DFT results

formula & system & method & remark & result \\
\hline
bare amorphous HfO2 & reaction Ru(tmm)(CO)3 → Ru(tmm)(CO)2* + CO (Ru(tmm)(CO)3 = tricarbonyl(trimethylenemethane)ruthenium) at a full inhibitor layer of aniline (bound by aniline → C6H6N* + H*; 1.7 per nm²), less one molecule per cell,, 1.19 nm² cell & ωB97M-V//r2SCAN+rVV10 & not checked against measurements; one patch of a glass that a learned potential made; the reference layer relaxed to a lower form & ΔE$_{TS}$ (vs. separated reactants) -0.01 eV; activation barrier from the adsorbed state 1.12 eV; inhibitor-induced shift in transition-state energy (inhibited minus uninhibited surface, each at its best site) -0.15 eV; ΔE$_r$ for forming the adsorbed products from the non-interacting reactants -0.44 eV; overall energy change of reaction from isolated reactants to isolated products -0.02 eV \\
bare tungsten(110) & reaction Hf(NMe2)4 → C8H23HfN4* + H* (by C-H scission; Hf(NMe2)4 = tetrakis(dimethylamido)hafnium) at a full inhibitor layer of diethyl disulfide (bound by Et2S2 → 2 C2H5S*; 2.7 per nm²), less one molecule per cell,, A = 1.48 nm² per cell & rev-vdW-DF2//r2SCAN+rVV10 & not checked against measurements; an unconfirmed saddle & ΔE$_{TS}$ (vs. separated reactants) -0.08 eV; activation barrier from the adsorbed state 0.70 eV; inhibitor-induced shift in transition-state energy (inhibited minus uninhibited surface, each at its best site) 2.96 eV \\